Ru2Si in Pnma, nitrogen in an interstitial position next to a missing ruthenium atom, vacancy on the 4c Ru site whose nearest neighbor is Si at 2.44 Å, in a hole beside the vacant site / PBEsol (remark: not checked against measurements) / relative formation energy of N (most stable site = 0) under extreme Ru-rich conditions, at which a native defect forms at no energy cost: 1.22 eV / relative formation energy of N (most stable site = 0) under extreme Si-rich conditions, at which a native defect forms at no energy cost: 0.54 eV / defect formation energy relative to the lowest-energy N site, with chemical potentials halfway between their extremes: 0.88 eV
NiAl in Pm-3m, nitrogen in an interstitial position / RPBE (remark: not checked against measurements) / relative formation energy of N (most stable site = 0) under extreme Ni-rich conditions, at which a native defect forms at no energy cost: 0.07 eV
CuAl in C2/m, nitrogen in an interstitial position next to a missing copper atom, Cu(4i) vacancy, first neighbor Al at 2.49 Å, β = 125° / PBEsol (remark: not checked against measurements; a lower pair with a displaced host atom isn't counted) / relative formation energy of N (most stable site = 0) under extreme Cu-rich conditions, at which a native defect forms at no energy cost: 0.69 eV / relative formation energy of N (most stable site = 0) under extreme Al-rich conditions, at which a native defect forms at no energy cost: 0.69 eV / defect formation energy relative to the lowest-energy N site, with chemical potentials halfway between their extremes: 0.69 eV